DFT results

Task: estimate the PBE+D3(BJ) result for AsSbSeTe2 [No. 12].
Answer: E_f -0.1 eV/atom

Q: What does DFT (PBEsol) give for ZrSiC2 [No. 160] (with the lattice vectors of TiSiC2)?
A: The mh* (harmonic average over directions) is 0.657 mₑ.

Task: estimate the DFT (r2SCAN) result for La3Si2N3O4 [No. 119].
Answer: volume per atom 12 Å^3/atom

Q: What does optB88-vdW give for iron monoselenide [No. 129] (uniaxial strain ε = +3% along [110]) (remark: doubtful)?
A: The frequency of the lowest Γ-point optical mode (negative values denote imaginary frequencies) is 143.7 cm^-1.

Task: estimate the DFT (LDA) result for ZnSn3O4 [P4mm].
Answer: electron effective mass 0.43 mₑ

Q: What does GFN1-xTB (tight binding) give for PbRu3O8 [Cmmm] (-1.5% biaxial strain in the (001) plane, other dimensions held)?
A: The E(ε) − E(0) is 2.789 meV per atom and the average in-plane stress (tensile positive) is -3.438 GPa.

Task: estimate the DFT (PBEsol) result for Ta3SbO10 [No. 6].
Answer: electron effective mass 0.63 mₑ

Q: What does PBE+D3(BJ) give for ordered InSe0.5S0.5 [No. 164] (-4.5% biaxial strain parallel to (0001), zero out-of-plane strain) (remark: without LO-TO splitting)?
A: The maximum zone-center phonon frequency (no LO-TO splitting) is 306 cm^-1.